First-principles data

Formula, Space group, Functional, Remark, Lowest q = 0 optical phonon frequency ν_opt (minus sign if imaginary) [cm-1]
ZrMoSi₂C₄, P3m1, MACE-MPA-0 (machine-learned potential), doubtful: it relaxed to a cell whose proportions differ from the given one's by over 8%, 82.30